Simulation summary

rhombohedral Ga5N2PAs2 (#160); MACE-MPA-0 (machine-learned potential); min. optical phonon freq. at Γ (imag. as negative) 47.90 1/cm
orthorhombic ZnBa2AsSb (#36); PET-OMAD-S (machine-learned potential); min. optical phonon freq. at Γ (imag. as negative) 41.75 1/cm
tetragonal ZnFeTa4 (#123); PBEsol; min. optical phonon freq. at Γ (imag. as negative) 55.56 1/cm
hexagonal Al3CoTa2 (#194); MACE-MPA-0 (machine-learned potential); min. optical phonon freq. at Γ (imag. as negative) 89.31 1/cm